Calculated properties

According to HSE06 on r2SCAN+rVV10 geometries, a free-standing (100) film of 6 cation layers cut from antipolar orthorhombic (Pbca) Hf0.5Zr0.5O2 (indexed on a 10.0 × 5.2 × 5.1 Å cell, Hf and Zr in alternate planes, with 1 HF taken up on each face per 27 Å² cell) (remark: not checked against measurements; sensitive to the arrangement of H) has a magnitude of the difference between its faces' vacuum levels of 0.02 eV.